Computed values

| Formula | Space group | Case | Method | Cell volume per atom [A^3/atom] |
|---|---|---|---|---|
| tetragonal Y3Ru2Au | P4/mmm | - | LDA | 19.5 |
| PbSi4C | Imm2 | -2.4% uniaxial strain along [010] | PBEsol | 18.8 |